First-principles data

In2GaAlSb4 [I-4, tetragonal] / PET-OMat-S+D3(BJ) (machine-learned potential) / C44: 29.80 GPa / maximum zone-centre phonon frequency ω_max of the modelled cell: 308.1 1/cm / Poisson's ratio (Voigt–Reuss–Hill average): 0.291 / Vickers hardness (empirical model): 3.386 GPa / polycrystalline longitudinal sound velocity: 3.785 km/s / transverse sound velocity v_t of the polycrystalline aggregate: 2.056 km/s
Mg2Hg2ZnTe5 [R3m, rhombohedral] / PET-OMat-S (machine-learned potential) / C44: 11.56 GPa / Poisson's ratio (Voigt–Reuss–Hill average): 0.330 / polycrystalline longitudinal sound velocity: 3.067 km/s / transverse sound velocity v_t of the polycrystalline aggregate: 1.545 km/s / Debye temperature from elastic constants: 158.5 K
Ge2Sn4Se5Te [P3m1] / MACE-MPA-0 (machine-learned potential) / C44: 13.32 GPa / Poisson's ratio (Voigt–Reuss–Hill average): 0.285 / polycrystalline longitudinal sound velocity: 2.504 km/s / transverse sound velocity v_t of the polycrystalline aggregate: 1.374 km/s / Debye temperature from elastic constants: 151.3 K
Mg2VI6 [P-31m, trigonal] / PET-OMat-S+D3(BJ) (machine-learned potential) / C44: 4.88 GPa / Poisson's ratio (Voigt–Reuss–Hill average): 0.257
IrRhIn2 [P4/mmm] / SevenNet-0 (machine-learned potential) / C44: 54.48 GPa / Poisson's ratio (Voigt–Reuss–Hill average): 0.405 / polycrystalline longitudinal sound velocity: 4.102 km/s / transverse sound velocity v_t of the polycrystalline aggregate: 1.638 km/s / Debye temperature from elastic constants: 214.2 K
Rb2GeF4Br2 [I4/mmm, tetragonal] / PET-MAD-S 1.6+D3(BJ) (machine-learned potential) / C44: 1.41 GPa / Poisson's ratio (Voigt–Reuss–Hill average): 0.405 / polycrystalline longitudinal sound velocity: 2.610 km/s / transverse sound velocity v_t of the polycrystalline aggregate: 1.042 km/s / Debye temperature from elastic constants: 121.3 K
Na2Li2BaP2 [R-3m, rhombohedral] / PET-MAD-S 1.6 (machine-learned potential) / C44: 25.83 GPa / Poisson's ratio (Voigt–Reuss–Hill average): 0.177 / polycrystalline longitudinal sound velocity: 5.180 km/s / transverse sound velocity v_t of the polycrystalline aggregate: 3.244 km/s / Debye temperature from elastic constants: 378.1 K
HfTaCd [P4/nmm, tetragonal] / MACE-MPA-0 (machine-learned potential) (remark: doubtful: it relaxed to a cell whose proportions differ from the given one's by over 8%) / C44: 52.43 GPa / Poisson's ratio (Voigt–Reuss–Hill average): 0.338 / polycrystalline longitudinal sound velocity: 3.204 km/s / transverse sound velocity v_t of the polycrystalline aggregate: 1.586 km/s / Debye temperature from elastic constants: 192.8 K